DFT results

Compound, System, Theory, Remark, "Energy of the transition state less that on the clean surface, both relative to the gas [eV]"
NH3* dissociation to NH2* + H* on C6H6/Mo(110) with 1.1 C6H6 species/nm², 1.75 nm² of surface per periodic cell, RPBE//rev-vdW-DF2, the clean surface's cell may differ in width, 0.13
reaction Ni(iPr-amd)2* → Ni(CH3CH(CH3)NC(CH3)NC(CH3)CH3)(iPr-amd)* + H* on Al/Ni-terminated NiAl(110) precovered with 0.6 iPr-amd per nm², "1.64 nm² cell, iPr-amd: N,N'-diisopropylacetamidinate", RPBE//rev-vdW-DF2, the clean surface was searched harder than the layer; it binds differently on the clean surface, 0.30
the reaction Ru(CO)2* → Ru(CO)* + CO* on Ru(0001) precovered with 7.9 CO per nm², 1.02 nm² cell, rev-vdW-DF2, "this method missed its lab check on clean surfaces' barriers; the barrier may be too high, as the path starts above the reactants' lowest state", 1.52
hydrogen transfer to the surface (Si3H8* → SiH3SiH2SiH2* + H*) on Si-terminated C54-TiSi2(111) with an initial Cl adatom density of 10.3 nm⁻², 1.36 nm² of surface per periodic cell, optB88-vdW//rev-vdW-DF2, "the same calculation in rev-vdW-DF2 missed its lab check on clean surfaces' barriers; the layer has a lower arrangement that the search missed; the surface itself rearranges; counts from the reactant's rearranged layer; the top may be too high, as its layer is in a higher form than the reactant's; may include a further rebuilding of the surface; it binds differently on the clean surface", 2.11
SiH2I2(ad) → SiHI2(ad) + H(ad) on Ni/Si-terminated NiSi(111) precovered with 2.6 × 10¹⁴ Si atoms/cm², 1.16 nm² of surface per periodic cell, RPBE//rev-vdW-DF2, the clean surface's value is doubtful; DFT didn't follow the whole path; it binds differently on the clean surface, 1.18
the reaction CHC(C)O* → CCO* + CH* on Rh(211) precovered with 16.9 O per nm², 1.07 nm² cell, rev-vdW-DF2, "this method missed its lab check on clean surfaces' barriers; the layer has a lower arrangement that the search missed; the surface itself rearranges; the layer rearranges into a higher form than its reference, and a lower one may exist; may include a further rebuilding of the surface; the layer is metastable", 2.04
reaction Cu(hfac)(vtms)* → Cu(hfac)* + vtms* on Al-terminated θ-CuAl2(001) precovered with 5.5 CH3 per nm², "1.83 nm² cell, hfac: hexafluoroacetylacetonate, vtms: vinyltrimethylsilane, SiC5H12", optB88-vdW//rev-vdW-DF2, "the same calculation in rev-vdW-DF2 missed its lab check on clean surfaces' barriers; the saddle has no imaginary mode on a rigid slab; the surface itself rearranges; the layer rearranges into a higher form than its reference, and a lower one may exist; the clean surface's value is doubtful; further bonds break past the saddle", 1.26
the reaction H2* → 2 H* on Ir(111) precovered with 9.7 O per nm², 1.03 nm² cell, rev-vdW-DF2, "this method missed its lab check on clean surfaces' barriers; the barrier may be too high, as the path starts above the reactants' lowest state; a stray imaginary mode, so a lower structure may lie near; the layer rearranges into a higher form than its reference, and a lower one may exist; the search may have missed a lower arrangement of the layer; DFT didn't follow the whole path; the clean surface's value is doubtful", 0.35
the reaction Pt(MeCp)(CH3)3* → Pt(MeCp)(CH3)2* + CH3* on Si-terminated PtSi(011) (axes b < a < c) precovered with 3.8 N(CH3)2 per nm², 1.58 nm² cell, optB88-vdW//rev-vdW-DF2, the same calculation in rev-vdW-DF2 missed its lab check on clean surfaces' barriers; it binds differently on the clean surface, 0.45
Cl transfer to the surface (MoCl5* → MoCl4* + Cl*) on the Si-terminated (112) slab of tetragonal MoSi2 with a preadsorbed Mo layer of 19.4 atoms nm⁻², 1.24 nm² of surface per periodic cell, r²SCAN+rVV10//rev-vdW-DF2, the same calculation in rev-vdW-DF2 missed its lab check on clean surfaces' barriers; the saddle has no imaginary mode on a rigid slab; the clean surface's value is doubtful; further bonds break past the saddle, -4.91
the reaction RuCl(CO)* → RuCl* + CO* on Al-terminated RuAl(100) precovered with 5.6 C per nm², 1.07 nm² cell, r²SCAN+rVV10//rev-vdW-DF2, "the same calculation in rev-vdW-DF2 missed its lab check on clean surfaces' barriers; the barrier may be too high, as the path starts above the reactants' lowest state; the surface itself rearranges; the layer rearranges into a higher form than its reference, and a lower one may exist; the barrier may be too low, as DFT didn't follow the whole path", -0.49